Compound, Space group, Functional, Reflectance (450 nm) [%], Reflectance (550 nm) [%], Reflectance (633 nm) [%], Reflectance (650 nm) [%]
MgPd3Au2, Cmmm, r2SCAN, 52, 56, 59, 59
Sc2Ru3Al, P63/mmc, r2SCAN, 61, 60, 60, 59
SrCaNiZn, R3m, r2SCAN+rVV10, 52, 63, 60, 61
AgZnGa, I4mm, r2SCAN, 72, 74, 74, 74
Y6GeTe2S3, C2/m, r2SCAN, 28, 26, 33, 34
GdCo₃B₂, P6/mmm, r2SCAN, 45, 53, 55, 55
CaPt₂ZnAl, I-4m2, r2SCAN, 51, 59, 63, 61
LiSc2SnO, P4/mmm, r2SCAN, 39, 39, 40, 40
BaCo₂Ga₆Al₃, P6/mmm, r2SCAN, 58, 59, 60, 60
RhPt2Au, R-3m, r2SCAN, 65, 70, 73, 73
Y2PtZn, P21/m, r2SCAN, 43, 55, 60, 62
Fr₃TlAs, Cmcm, r2SCAN+rVV10, 32, 26, 28, 29
HfMn3Rh4, Im-3m, r2SCAN, 47, 47, 52, 53
CoPt3, Pm-3m, r2SCAN, 68, 68, 67, 67
CaNiRuGe2, I-4m2, r2SCAN, 41, 44, 47, 48
Y3Mg4Ag, P4/mmm, r2SCAN, 56, 60, 64, 64
Ca₆RhPd₅, Cmmm, r2SCAN, 50, 64, 72, 73
V₂Rh₉Cu, P4/mmm, r2SCAN, 75, 76, 78, 77
AuBi2, P-3m1, r2SCAN+rVV10, 83, 84, 80, 81
LuCuSi, P6₃/mmc, r2SCAN, 36, 58, 65, 65
MnRhCuSn, F-43m, r2SCAN, 45, 43, 47, 46
Sc4RuPd2In, R-3m, r2SCAN, 45, 42, 40, 40
Ta₂V₂C₃, C2/m, r2SCAN, 48, 51, 53, 53
Y₅AgAu₄, P4/mmm, r2SCAN, 31, 34, 52, 56
B33 ZrPd, -, r2SCAN, 45, 51, 56, 56
LaPdSi₃, P2/m, r2SCAN, 48, 50, 49, 50
CaLaIn2, P4/mmm, r2SCAN, 62, 61, 63, 63
WPdPt₄, Pmmm, r2SCAN, 66, 68, 68, 68
CaSc2Au3, P4/mmm, r2SCAN, 35, 34, 55, 58
La2RhPt4Sn3, P-4m2, r2SCAN, 42, 48, 51, 52
Mg₄PdAu₅, C2/m, r2SCAN, 70, 77, 79, 79
Ti₄CrRh₃, P4/mmm, r2SCAN, 49, 49, 50, 51